The (11-26) surface of KGa3Al2SnP6 in R3m was studied in r²SCAN (remark: may be polar), where its surface energy equals 0.84 J/m².
Within r²SCAN, ScHfB4 in P6/mmm, no. 191 is found to have a density of 7.41 g/cm³, an energy above competing phases of 7 meV/atom, a cohesive energy of 6.85 eV/atom and a states at Fermi level of 0.20 per eV per atom.
Cu2SCl in P-3m1, no. 164 was studied in r²SCAN, where its shear modulus equals 12 GPa and its Young's modulus equals 32 GPa.
Within r²SCAN, BaTiHO2 in P4/mmm, no. 123 is found to have a density of 5.61 g/cm³, an energy above competing phases of 17 meV/atom, a cohesive energy of 5.39 eV/atom and a states at Fermi level of 0.18 per eV per atom.